DFT results

bare W(110), surface W atom (bonded to 10 W, and to 2 C and Pt of the adsorbate; 0.1 Å above the adsorbate-free surface's top heavy atom) beside intact adsorbed Pt(MeCp)Me3, coverage 0.88 per nm²
functional: r2SCAN ΔSCF on r2SCAN+rVV10 geometries
remark: its lab check passed, but had no case like this; partly dissociated, with a bond stretched by over 18%; at best metastable, as a reacted form is lower
W 4f7/2 binding energy (referenced to the Fermi level, calibrated to one measured line): 31.64 eV
W 4f7/2 CLS relative to the substrate component: 0.25 eV
initial-state contribution to the W 4f7/2 core-level shift relative to the substrate peak: 0.37 eV
final-state component of the W 4f7/2 CLS (referenced to the substrate line): -0.12 eV